compound & symmetry & case & method & remark & result \\
\hline
BiSbCl8 & P-1 & - & rev-vdW-DF2 & - & calculated density 3.22 g cm⁻³; energy relative to competing phases 21 meV/atom \\
trigonal CaGa$_{2}$Te$_{4}$ & P-3m1 & - & r²SCAN & - & formation enthalpy -0.76 eV/atom \\
orthorhombic V$_{2}$AuGe & Pmmn & - & r²SCAN & - & calculated density 10.13 g cm⁻³; energy relative to competing phases 45 meV/atom; cohesive energy 4.44 eV/atom; total density of states (TDOS) at E$_{F}$ 0.46 per eV per atom \\
Au2SbO3 & P-1 & - & r2SCAN+rVV10 & - & formation enthalpy -0.77 eV/atom \\
rhombohedral Ca$_{4}$TiO$_{5}$ & R-3m & - & r2SCAN+U & - & average volume per atom 13.1 Å³ per atom \\
Nb2O3 & R-3c & - & r²SCAN & - & Fermi-level spin polarization magnitude 35 %; E(lowest non-FM order) − E(FM) 18 meV per magnetic atom \\
NaSc3Sb2O8 & P-3m1 & - & r2SCAN+rVV10 & - & theoretical bandgap energy 2.77 eV \\
monoclinic CuGaO$_{3}$ & C2/m & - & r²SCAN & - & average volume per atom 10.7 Å³ per atom \\
BiRuO3F2 & C2/c & - & r²SCAN & - & formation enthalpy -1.48 eV/atom \\
triclinic K$_{4}$PbO$_{3}$(O$_{2}$) & P-1 & (10-1)-oriented surface & r²SCAN & - & surface formation energy 0.33 J/m2 \\
orthorhombic Mg$_{2}$CoO$_{4}$ & Cmmm & - & r2SCAN+U & - & bulk modulus K 137 GPa \\
tetragonal BiGaZrO$_{5}$ & I4/mmm & - & r2SCAN+rVV10 & - & average volume per atom 14.9 Å³ per atom \\
orthorhombic Rb$_{2}$PdCr$_{2}$Te$_{4}$ & Fddd & - & r2SCAN+rVV10 & - & formation enthalpy -0.65 eV/atom \\
orthorhombic ScFeAl$_{2}$ & Cmcm & - & r²SCAN & - & formation enthalpy -0.32 eV/atom \\
cubic Mg$_{6}$HgO$_{8}$ & Fm-3m & - & r²SCAN & - & G-modulus 94 GPa; elastic modulus (E) 228 GPa \\
tetragonal Rb$_{4}$AgCuTiF$_{12}$ & I4$_{1}$md & - & r2SCAN+U & - & max. atomic moment 0.79 μ_B; volume magnetization μ$_{0M}$ 0.00 T; E(lowest non-FM order) − E(FM) -42 meV per magnetic atom \\
tetragonal CuGaO & I4/mmm & - & r²SCAN & - & calculated density 5.74 g cm⁻³; energy relative to competing phases 774 meV/atom; cohesive energy 3.62 eV/atom; total density of states (TDOS) at E$_{F}$ 0.12 per eV per atom \\
Ni3Pa2O8 & C2/m & - & r2SCAN+U & not an altermagnet & transport spin polarization for the optimal current direction 0.00 %; largest altermagnetic splitting between spin-up and spin-down bands 0.00 eV; average AM spin splitting 0.000 eV \\
rhombohedral Cs$_{8}$AuTl$_{6}$In$_{5}$ & R-3c & - & r2SCAN+rVV10 & - & formation enthalpy -0.28 eV/atom \\
CaSn3Ta2O12 & P2/c & - & r2SCAN+rVV10 & - & magnetic moment 0.00 μ_B/atom \\
triclinic K$_{14}$(Se$_{3}$)(PO$_{4}$)$_{4}$ & P1 & - & r²SCAN & - & average volume per atom 18.3 Å³ per atom \\
triclinic Ba$_{3}$CaGeN$_{4}$ & P-1 & - & r²SCAN & - & average volume per atom 20.7 Å³ per atom \\
rhombohedral LiNi$_{3}$Fe$_{3}$O$_{8}$ & R-3m & - & r²SCAN & - & max. atomic moment 3.78 μ_B; volume magnetization μ$_{0M}$ 0.25 T; E(lowest non-FM order) − E(FM) -218.5 meV per magnetic atom \\
tetragonal Mg$_{3}$Ru$_{2}$In$_{5}$ & P4/mmm & - & r²SCAN & - & average volume per atom 21.6 Å³ per atom \\